Calculated properties

With r2SCAN+D3(BJ), we obtain for HfSeTe (C2/m) an a of 14.51 Å, a b-axis lattice constant of 3.870 Å and a lattice parameter c of 6.682 Å.